Computed values

crystal, space group, system, method, remark, Fermi contact hyperfine coupling of ¹⁰³Rh [MHz], anisotropic ¹⁰³Rh hyperfine constant b (A∥ = a + 2b) [MHz]
wurtzite ZnO, P63mc, "Rh on Zn's site, charge 0, spin 3/2, about C3v symmetry, nucleus: Rh with 4 O at 2.11 to 2.14 Å, part of the defect and with the most spin", HSE, "transition-metal guests' couplings missed their lab check; the orbital term is left out, and may be large", 58.3, 0.89
monoclinic ZrO2, P21/c, "Rh on Zr's site, charge +2, spin 3/2, about C1 symmetry, nucleus: Rh with 6 O at 1.83 to 2.13 Å, part of the defect and with the most spin", HSE, "transition-metal guests' couplings missed their lab check; a lower, rearranged state exists; the orbital term is left out, and may be large", 26.4, -6.96
3C-SiC, F-43m, "Rh on Si's site, 3C polytype, charge 0, spin 1/2, about C3v symmetry, nucleus: Rh with 4 C at 1.99 to 2.03 Å, part of the defect and with the most spin", HSE, "transition-metal guests' couplings missed their lab check; the orbital term is left out, and may be large", 18.1, -21.9
cassiterite (SnO2), -, "Rh_Sn center, charge 0, spin 1/2, about D2h symmetry, nucleus: Rh with 6 O at 1.97 to 2.01 Å, part of the defect and with the most spin", PBEsol on HSE06 geometries, "transition-metal guests' couplings missed their lab check; the orbital term is left out, and may be large", 24.4, 20.7